r2SCAN meta-GGA run on Cd3MgSSe3 in R3m, +2% equibiaxial strain in (0001) finished: calculated band gap = 1.39 eV
r2SCAN+D4 run on ordered InSb0.25P0.75 in Cm finished: calculated band gap = 0.19 eV
r2SCAN+D3(BJ) run on Bi2O2Te in I4/mmm finished: calculated band gap = 0.18 eV
LAK run on MoW2Si in P42/mmc, at the lattice parameters of V2MoSi finished: calculated band gap = 0.00 eV
r2SCAN meta-GGA run on Ga4CuPd in P4/mmm finished: calculated band gap = 0.00 eV
HSE06 hybrid DFT run on BiIn6Ba2Sb in Amm2 finished: calculated band gap = 0.00 eV
HSEsol+SOC run on Hf2TaNbGe2 in Immm, +4.5% shear strain between [001] and [010] finished: calculated band gap = 0.00 eV
DFT-LDA run on GeSn3S7Se in P3m1, at the lattice parameters of HfSn3S7Se finished: calculated band gap = 0.24 eV
DD-r2SCANH run on KRbMg3GeP4 in P2 finished: calculated band gap = 2.03 eV
HISS+SOC run on white tin (Sn), uniaxial [110] strain of -1.5% finished: calculated band gap = 0.00 eV [measured: unstrained Sn (I41/amd): band gap 0 eV (a metal, no gap)]
evGW@r2SCAN run on CsRb2TaTe4 in I-42m finished: calculated band gap = 3.32 eV
DD-RSH-CAM run on PbAg2SiTe4 in I-42m, at the lattice parameters of Ag2CdSiTe4 finished: calculated band gap = 0.64 eV
HSE12 run on L12 Pt3Fe (remark: not the ground state) finished: calculated band gap = 0.00 eV
CAM-B3LYP run on CuKTe in P-6m2 finished: calculated band gap = 4.18 eV
HISS+SOC run on RhTi5 in P4/mmm finished: calculated band gap = 0.00 eV
HISS run on Ga2NbHf3N2 in P3m1 finished: calculated band gap = 0.00 eV